Computed values

a parallel bilayer of H-WTe2 on HfS2 in AbC AbA stacking (sites labeled bottom to top, uppercase for anions and lowercase for cations, strained to the same lattice parameter) was studied in DFT (LDA) (remark: not checked against measurements; rough, as the gap is nearly or fully closed), where its interlayer spacing between the facing atomic planes equals 3.003 Å, its electrostatic potential step (vacuum above minus below) equals 532.1 mV, its interlayer shear mode of rigid layers equals 17.5 cm-1 and its interlayer breathing mode of rigid layers equals 30.0 cm-1.
a bilayer of GaSe-type GaInSe2 (Se-Ga-In-Se from the bottom) in AbbA BccB stacking (stacking listed bottom to top, anions in uppercase) was studied in rev-vdW-DF2 (remark: not checked against measurements; sensitive to the choice of valence shells), where its interlayer spacing between the facing atomic planes equals 3.095 Å.
a bilayer of H-MoSeTe (Se-Mo-Te from the bottom) in AbA BcB stacking (sites lettered from the bottom, anions in capitals) was studied in r2SCAN+rVV10, where its interlayer spacing between the facing atomic planes equals 3.376 Å, its interlayer shear mode of rigid layers equals 16.1 cm-1 and its interlayer breathing mode of rigid layers equals 26.1 cm-1.
Within DFT (LDA), a bilayer of ZrSSe (Se-Zr-S from the bottom) on ZrSe2 in AbC AcB stacking (sites lettered from the bottom, anions in capitals, strained to a common lattice) (remark: not checked against measurements; rough, as the gap is nearly or fully closed) is found to have an interlayer spacing between the facing atomic planes of 2.916 Å, an electrostatic potential step (vacuum above minus below) of 188.9 mV, an interlayer shear mode of rigid layers of 15.3 cm-1 and an interlayer breathing mode of rigid layers of 37.0 cm-1.
an antiparallel-stacked InS bilayer (GaSe structure) in AbbA/BaaB stacking (stacking listed bottom to top, anions in uppercase) was studied in r2SCAN+rVV10, where its interlayer spacing between the facing atomic planes equals 3.043 Å, its interlayer shear mode of rigid layers equals 14.8 cm-1 and its interlayer breathing mode of rigid layers equals 27.6 cm-1.
a parallel-aligned CdBr2 homobilayer with AbC/AbC registry (stacking listed bottom to top, anions in uppercase) was studied in DFT (LDA) (remark: not checked against measurements), where its interlayer spacing between the facing atomic planes equals 3.013 Å, its interlayer shear mode of rigid layers equals 13.9 cm-1 and its interlayer breathing mode of rigid layers equals 26.6 cm-1.
Within optB86b-vdW, an antiparallel bilayer of H-WTe2 on GaS in AbbA BaB stacking (sites labeled bottom to top, uppercase for anions and lowercase for cations, strained to the same lattice parameter) (remark: not checked against measurements; sensitive to the choice of valence shells) is found to have an interlayer spacing between the facing atomic planes of 3.314 Å.
a bilayer of BiTeI (I-Bi-Te from the bottom) on BiTeI (Te-Bi-I from the bottom) in AbC AcB stacking (sites lettered from the bottom, anions in capitals) was studied in DFT (LDA) (remark: not checked against measurements), where its interlayer spacing between the facing atomic planes equals 3.116 Å, its electrostatic potential step (vacuum above minus below) equals 8.2 mV, its interlayer shear mode of rigid layers equals 11.5 cm-1, its interlayer breathing mode of rigid layers equals 23.3 cm-1 and its mean electrostatic potential at the upper layer's atoms minus the lower's equals 8.1 mV.
Within optB86b-vdW, a bilayer of GaSe-type Ga2SSe (S-Ga-Ga-Se from the bottom) in AbbA BccB stacking (stacking listed bottom to top, anions in uppercase) (remark: not checked against measurements; sensitive to the choice of valence shells) is found to have an interlayer spacing between the facing atomic planes of 3.164 Å.
parallel (P) GaSe-type InS on ZrSe2, stacked AbC AbbA from bottom to top (sites labeled bottom to top, uppercase for anions and lowercase for cations, strained to the same lattice parameter) was studied in optB86b-vdW (remark: not checked against measurements; sensitive to the choice of valence shells), where its interlayer spacing between the facing atomic planes equals 2.943 Å.
Within rev-vdW-DF2, a bilayer of GaSe-type Ga2SeTe (Te-Ga-Ga-Se from the bottom) on ZrSe2 in AbC AbbA stacking (sites labeled bottom to top, uppercase for anions and lowercase for cations, strained to the same lattice parameter) (remark: not checked against measurements; rough, as the gap is nearly or fully closed; sensitive to the choice of valence shells) is found to have an interlayer spacing between the facing atomic planes of 3.173 Å.
Within optB86b-vdW, a bilayer of GaSe-type In2SSe (S-In-In-Se from the bottom) in AbbA BccB stacking (stacking listed bottom to top, anions in uppercase) (remark: not checked against measurements; sensitive to the choice of valence shells) is found to have an interlayer spacing between the facing atomic planes of 2.967 Å.